{"formula": "Ta2Si6C7Ge", "sg": "R3m", "xc": "GFN1-xTB (tight binding)", "density of states within about 0.4 eV of the Fermi level [states/eV per atom]": 0.303}
{"formula": "Zr2ZnAl", "sg": "Pmmm", "xc": "MACE-MPA-0 (machine-learned potential)", "volume [Å³/atom]": 19}
{"formula": "tetragonal ZrO2", "case": "+1.5% shear, axes [100] and [001]", "xc": "GGA-PBEsol", "energy relative to the unstrained cell [meV/atom]": 0.246, "shear stress [GPa]": 0.493}
{"formula": "RbKZrCl6", "sg": "I-4", "xc": "r²SCAN", "remark": "doubtful", "mean electron mass [m_e]": 2.43}
{"formula": "HfIr8", "sg": "I4/mmm", "xc": "MACE-MPA-0 (machine-learned potential)", "bulk modulus [GPa]": 343}
{"formula": "C2H6O6", "sg": "P21/c", "xc": "r2SCAN+D3(BJ)", "remark": "doubtful", "hole mass (harmonic mean over directions) [m_e]": 1.684}
{"formula": "BeMg3S4", "sg": "I-42m", "case": "on the lattice of BeCd3S4", "xc": "r²SCAN", "mean distance to the nearest neighbour [Å]": 2.326, "mean distance from the Mg site to its 4 nearest neighbours [Å]": 2.511}
{"formula": "Zr2CoRh", "sg": "Cmmm", "xc": "GGA-PBEsol", "density of states within about 0.2 eV of the Fermi level [states/eV per atom]": 0.907}